At the r2SCAN level, a Ga atom (bonded to 4 O; 3.87 Å from the defect) at an O vacancy (charge +2; the missing O was bonded to 3 Ga and 1 Zn; nearest metals Ga at 2.1 Å, Zn at 2.3 Å, Ga at 2.4 Å, Ga at 2.4 Å and Ga at 3.1 Å) in low-density amorphous InGaZnO4 (5.53 g/cm³) (remark: such values missed their lab check; a learned potential made the glass) shows a quadrupole coupling C_Q of ⁷¹Ga of 21.3 MHz and a field-gradient asymmetry η of 0.16.